Computed values

[r2SCAN+U] NdCrO₄ (neodymium chromate(V)) (I4₁/amd, No. 141): formation energy = -2.75 eV/atom
[DFT (r2SCAN)] ZnTaO₃ (P1̄, No. 2): formation energy = -2.39 eV/atom
[DFT (r2SCAN)] BaGe₇P₁₂ (R3̄, No. 148): formation energy = -0.22 eV/atom
[DFT (r2SCAN)] Ca₂Pm₃Tl₄ (P3̄m1, No. 164): formation energy = -0.45 eV/atom
[DFT (r2SCAN)] A-site-ordered perovskite BaLaCo2O6 (P4/mmm): formation energy = -2.22 eV/atom
[DFT (r2SCAN)] Cu₂ZnSiSe₂S₂ (C2, No. 5): formation energy = -0.58 eV/atom
[DFT (r2SCAN)] Cu₂HgO₄ (I4₁/a, No. 88): formation energy = -0.56 eV/atom
[DFT (r2SCAN)] KZrS₂ (R3̄m, No. 166): formation energy = -1.76 eV/atom